PBEsol+D3 run on S (P3121, #152) finished: K_0 = 23 GPa; vs experiment: S (orthorhombic, Fddd): bulk modulus = 7.7 GPa